compound  case  functional  remark  μ(Rh) [μB]  NN distance around Rh [Å]
Rh on Cu's site in amorphous Cu50Zr50  mean over sites  r²SCAN  a learned potential made the glass  0.0  2.56